Computed values

r2SCAN+SOC predicts that CoFeLa$_2$Si$_2$ (P-4m2) has an orbital moments (spins along c, Fe) of 0.032 μB, an orbital moments (spins along c, Co) of 0.048 μB, an orbital moments (spins along a, Fe) of 0.045 μB and an orbital moments (spins along a, Co) of 0.044 μB.
r2SCAN shifted to the HSE06 gap gives CuTaO3 (C2/m) an onset of direct absorption at 10 per μm of 3.50 eV.
r²SCAN gives Rb2TiTeO6 (R3) a rms displacement at 298 K (Rb, c) of 0.111 Å, a rms displacement at 298 K (Rb, perpendicular to c) of 0.116 Å, a rms displacement at 298 K (Ti, c) of 0.100 Å, a rms displacement at 298 K (Ti, perpendicular to c) of 0.070 Å, a rms displacement at 298 K (Te, c) of 0.085 Å and a rms displacement at 298 K (Te, perpendicular to c) of 0.066 Å.
r2SCAN+U+rVV10 shifted to the HSE06 gap gives MnOF$_2$ (P-1) a refractive index at 589 nm (at 28° from c) of 1.40, a refractive index at 589 nm (at 12° from a) of 1.42 and a refractive index at 589 nm (at 29° from b) of 1.51.
r2SCAN+rVV10 shifted to the HSE06 gap predicts that C31H26N2O4S2 (P1) has a refractive index at 589 nm of 1.78 and a direct absorption at 589 nm of 6.1 per μm.
r²SCAN gives Fe3CuN (Pm-3m) a log moment slope with log volume of 0.70.
r²SCAN gives the 193Ir Mössbauer resonance in PdIr (Pmmn) a quadrupole splitting (Ir) of 0.69 mm/s, a field gradient Vzz (Ir) of 4.40 ×10²¹ V/m² and a field gradient's asymmetry (Ir) of 0.34.
r²SCAN predicts that CuScS2 (C2/m) has a hole polaron mass of 0.91 m_e.
r²SCAN gives RuMn$_3$Nb$_2$ (C2) a states at the Fermi level per eV per atom of its element (Nb 4d) of 1.36, a states at the Fermi level per eV per atom of its element (Mn 3d) of 0.71 and a states at the Fermi level per eV per atom of its element (Ru 4d) of 0.59.
HSE06+SOC predicts that hole carriers in ZnCaSi (P6$_3$/mmc) has a Seebeck coefficient at 600 K (doping 1e+20 per cm³) of 9 μV/K.
r2SCAN+rVV10 predicts that PdS$_2$O$_6$F$_2$ (P-3) (at 300 K) has a four phonon percent of heat carrying phonons scattering of 11 and a tunnelling percent of conductivity of 9.
r²SCAN gives the 193Ir Mössbauer resonance in SnZnIrCa (C2/m) a quadrupole splitting (Ir) of 1.26 mm/s, a field gradient Vzz (Ir) of 7.59 ×10²¹ V/m² and a field gradient's asymmetry (Ir) of 0.69.